DFT results

## NH₂/NH-terminated amorphous Si₃N₄ (4.3 NH₂/nm², 4.3 NH/nm²), tricarbonyl(1,3-cyclohexadiene)ruthenium adsorbed on a full inhibitor layer of butanal (bound by butanal → C4H8O*; 0.9 per nm²), 1.16 nm² surface unit cell
r2SCAN+rVV10 results
remark: one patch of a glass that a learned potential made; the slab has a lower form
shortest distance from the molecule's O to the surface's H: 2.24 Å
height of the precursor's Ru relative to the undisturbed layer's topmost non-H atom: -1.6 Å
net Bader charge of the adsorbed molecule: -0.02 e